First-principles data

the aqueous [Fe(CH4N2S)(H2O)5]³⁺ ion (octahedral, sextet, ligand bound by 1 S; ligand, in any protonation state: thiourea) was studied in B3LYP-D4/C-PCM with no outer waters, where its Fe–S bond distance to the ligand equals 2.353 angstrom, its shortest bond distance between iron and an aqua ligand equals 2.055 angstrom and its length of the longest iron–water bond equals 2.132 angstrom.